1. reaction RuO(tmm)* → Ru(tmm)* + O* on Ru(10-11), tmm: trimethylenemethane: optB88-vdW//rev-vdW-DF2 (remark: the same calculation in rev-vdW-DF2 missed its lab check) forward activation barrier from the adsorbed reactant 0.57 eV